| Compound | Space group | System | Method | Remark | Result |
|---|---|---|---|---|---|
| N₈Si₅Zr | I4̄ | - | PBE | without LO-TO splitting | highest-frequency Γ mode without LO–TO splitting 940 cm^-1 |
| S₂W | P6₃/mmc | (0001) plane strained biaxially by +1.2% | optB86b-vdW | - | strain energy per atom 4.462 meV per atom; average in-plane stress (σxx + σyy)/2 (tensile > 0) 3.387 GPa |
| AsIn₄P₃ | Cm | - | PET-OMat-S (machine-learned potential) | - | bulk modulus B0 55 GPa |
| H₄Nb₂Zr | I4₁/a | - | PBE | - | cell volume per atom 9.8 Å3/atom |